First-principles data

According to PBE, a sheet of WCrO6 (remark: doubtful) has an ionization energy of 8.6 eV. At the PBE+rVV10L level, a two-dimensional (2D) nanosheet of BiInSe3 (remark: doubtful) shows an ionization energy of 5.8 eV. At the PBE level, a sheet of MoSe2 (on the lattice of MoS2) shows an ionization energy of 5.1 eV. According to PBEsol, a two-dimensional (2D) nanosheet of ordered In0.5Ga0.5S0.5Se0.5 (remark: doubtful) has an ionization energy of 5.9 eV. At the PBEsol level, a sheet of Sn2SSe3 shows an ionization energy of 6.1 eV. According to SCAN, a two-dimensional (2D) nanosheet of ordered GaSbS1.5Te1.5 (lattice parameters set to Sc2Sb2S3Te3 values) (remark: doubtful) has an ionization energy of 5.1 eV. At the PBE level, a two-dimensional (2D) nanosheet of VSeTe (-1% in-plane biaxial strain) shows an ionization energy of 5.1 eV. According to HSE06, a sheet of MnBi2Te4 has an ionization energy of 5.3 eV. At the HSE06 level, a two-dimensional (2D) nanosheet of SnZnSSe (remark: doubtful) shows an ionization energy of 5.0 eV. At the HSE06 level, a two-dimensional (2D) nanosheet of BePO3 shows an ionization energy of 7.6 eV. According to HSE06, a two-dimensional (2D) nanosheet of boron nitride (BN) has an ionization energy of 6.6 eV. According to LDA, a two-dimensional (2D) nanosheet of W2MoSe6 has an ionization energy of 5.4 eV. According to WC, a two-dimensional (2D) nanosheet of Sn2NBr (+1.6% in-plane uniaxial strain perpendicular to the shortest lattice vector, other dimensions fixed) has an ionization energy of 5.6 eV. At the PBEsol level, a two-dimensional (2D) nanosheet of germanium selenide (GeSe) shows an ionization energy of 4.3 eV. At the PBE level, a two-dimensional (2D) nanosheet of ordered W0.5Mo0.5S2 (+0.5% in-plane biaxial strain) shows an ionization energy of 5.8 eV. At the PBEsol level, a two-dimensional (2D) nanosheet of ordered In0.5Ga0.5O (remark: doubtful) shows an ionization energy of 7.5 eV. According to HSE06, a two-dimensional (2D) nanosheet of ordered Hf0.5Ti0.5Se2 has an ionization energy of 5.8 eV. At the PBE level, a sheet of InS shows an ionization energy of 6.2 eV. At the RPBE level, a two-dimensional (2D) nanosheet of tin monoxide (SnO) shows an ionization energy of 5.2 eV. According to HSE06@PBE, a two-dimensional (2D) nanosheet of bismuth telluride (Bi2Te3) has an ionization energy of 5.7 eV. According to r2SCAN+D3(BJ), a sheet of PbO has an ionization energy of 5.0 eV. According to PBEsol, a two-dimensional (2D) nanosheet of ordered Sn0.5Ge0.5Se2 (+1.2% in-plane biaxial strain) has an ionization energy of 5.9 eV. According to optB88-vdW, a sheet of MoO2 has an ionization energy of 7.1 eV. At the HSE06@PBE level, a two-dimensional (2D) nanosheet of ordered MoS0.5Se1.5 (remark: doubtful) shows an ionization energy of 5.4 eV. At the LDA level, a two-dimensional (2D) nanosheet of hafnium disulfide (HfS2) shows an ionization energy of 6.4 eV. At the r2SCAN level, a two-dimensional (2D) nanosheet of W3Se5Te (remark: doubtful) shows an ionization energy of 5.1 eV. At the HSE06 level, a two-dimensional (2D) nanosheet of antimony telluride (Sb2Te3) shows an ionization energy of 5.2 eV. At the PBEsol level, a sheet of GaTe shows an ionization energy of 5.0 eV. At the PBEsol level, a two-dimensional (2D) nanosheet of InSb3Se6 (remark: doubtful) shows an ionization energy of 5.2 eV. At the PBEsol level, a two-dimensional (2D) nanosheet of ordered AlSe0.5S0.5 (+0.75% in-plane biaxial strain) (remark: doubtful) shows an ionization energy of 6.1 eV. According to PBE0@PBE, a two-dimensional (2D) nanosheet of zirconium diselenide (ZrSe2) (uniaxially strained by +2.4% along a shortest lattice vector, transverse dimensions unchanged) has an ionization energy of 6.3 eV. According to RPBE, a two-dimensional (2D) nanosheet of CoTiO2Br2 (remark: doubtful) has an ionization energy of 5.7 eV.